Simulation summary

orthorhombic Al$_{5}$N$_{6}$ (space group Imm2) | DFT (r2SCAN) (remark: without LO-TO splitting) | ω$_{max}$(Γ): 2269 cm⁻¹
tetragonal calcium selenate (space group I4$_{1}$/a) | DFT (r2SCAN) (remark: without LO-TO splitting) | ω$_{max}$(Γ): 865 cm⁻¹